DFT results

inverse spinel SnMg2O4 (Imma) was studied in DFT (r2SCAN), where its number of electrons in occupied 5s states per Sn atom equals 0.7, its centre of gravity of the occupied Sn 5s states with respect to the top of the valence band equals -5.82 eV, its number of electrons in occupied 5p states per Sn atom equals 0.9, its centre of gravity of the occupied Sn 5p states with respect to the top of the valence band equals -3.40 eV, its number of electrons in occupied 2p states per O atom equals 5.3 and its centre of gravity of the occupied O 2p states with respect to the top of the valence band equals -1.77 eV.
Within r2SCAN + SOC, OsCaNa2O6 (P2_1/c) is found to have a r2SCAN-calculated gap including spin-orbit effects of 1.27 eV.
Within r2SCAN+rVV10, Fr2PdBr6 (Fm-3m) is found to have a mean Fr Bader volume of 39.7 Å3, a mean Pd Bader volume of 14.2 Å3 and a mean Br Bader volume of 35.3 Å3.
AlWSi (P3_212) was studied in DFT (r2SCAN), where its 5d-projected local density of states at the Fermi level per eV per tungsten atom equals 1.11, its 3p-projected local density of states at the Fermi level per eV per aluminum atom equals 0.15 and its 3p-projected local density of states at the Fermi level per eV per silicon atom equals 0.10.